We ran r²SCAN+rVV10 on nickel monoaluminide (110) [Pm3̄m] grown on KTbS₂(101̄4) [R3̄m] (remark: this method failed a lab check: work of separation) and found that its work of separation per unit area is 0.922 J m-2.
We ran r²SCAN+rVV10 on copper(110) [Fm3̄m] grown on potassium bismuth sulfide (101̄4) [R3̄m] and found that its shortest nearest-neighbour distance across the interface is 2.27 angstrom and its interface dipole Δ is 1.40 eV.
We ran a dielectric-dependent hybrid + SOC on SrZrO3/PbZr0.75Ti0.25O3 on CaZrO3(001) (remark: this method failed a lab check: barrier for electrons) and found that its CBO (PbZr₀.₇₅Ti₀.₂₅O₃ relative to SrZrO₃) is -1.49 eV.
When zinc selenide (110) [F4̄3m] grown on boron nitride (0001) [P6₃/mmc] is calculated with r²SCAN+rVV10, the work of separation per unit area is 0.241 J m-2, the shortest nearest-neighbour distance across the interface is 3.37 angstrom and the interface dipole Δ is 0.198 eV.